hexagonal ordered W$_{0.5}$Mo$_{0.5}$PI (P$\bar{6}$m2); LDA; density of states within about 0.2 eV of the Fermi level 0.582 states/eV per atom
hexagonal C$_2$Zr$_3$ (P6$_3$/mmc), under an applied pressure of 8 GPa; PBEsol; density of states within about 0.2 eV of the Fermi level 0.211 states/eV per atom
Re2SSeTe2 (#156); PBE; density of states within about 0.2 eV of the Fermi level 0.919 states/eV per atom
SbNbAs2Cl2 (#156), in the unit cell of SbNbP2Cl2; PBE+D3(BJ); density of states within about 0.2 eV of the Fermi level 0.664 states/eV per atom
trigonal Al$_2$Ti (P$\bar{3}$m1); LDA; density of states within about 0.2 eV of the Fermi level 0.885 states/eV per atom
tetragonal PtSeTeZn (P4/mmm); PBEsol; density of states within about 0.2 eV of the Fermi level 0.341 states/eV per atom; mean Fermi velocity 9.540 10⁵ m/s
half-Heusler CuMgSb (F$\bar{4}$3m); r2SCAN; density of states within about 0.2 eV of the Fermi level 0.096 states/eV per atom
tetragonal Mn$_6$N$_2$PtRu (P4/mmm); revTPSS (remark: doubtful); density of states within about 0.2 eV of the Fermi level 0.628 states/eV per atom; spin polarisation near the Fermi level 10.25 %; largest spin moment on one atom 3.245 μB
orthorhombic Ge$_2$NbTi (Cmmm), under an applied pressure of 10 GPa; r2SCAN; density of states within about 0.2 eV of the Fermi level 0.434 states/eV per atom; mean Fermi velocity 4.619 10⁵ m/s
monoclinic Al$_2$Ga (C2/c); PW91; density of states within about 0.2 eV of the Fermi level 0.382 states/eV per atom
hexagonal CrGaP (P$\bar{6}$2m); PBEsol; density of states within about 0.2 eV of the Fermi level 0.786 states/eV per atom; spin polarisation near the Fermi level -3.42 %; largest spin moment on one atom 0.433 μB
tetragonal O$_6$RuSr$_2$Zr (I4/m), (001) in-plane biaxial strain of -4.5%; LDA (remark: doubtful: the average over energy may be far from the value at the Fermi level itself, and can even change the other way); density of states within about 0.2 eV of the Fermi level 0.397 states/eV per atom